First-principles data

compound, space group, case, method, result
Nb3Te2, I4/mmm, -, anisotropic Eliashberg theory in r2SCAN, superconducting transition temperature from anisotropic Eliashberg theory with the r2SCAN functional 1.5 K
BiInS2, P21/m, (100) surface, r²SCAN, γ_surf 0.3 J/m2